{"formula": "hexagonal diamond elemental tin", "sg": "P6₃/mmc, hexagonal", "case": "Sb_Sn, sublattice concentration 1/36", "xc": "LDA", "density of states within about 0.4 eV of the Fermi energy [states/eV per atom]": 0.231}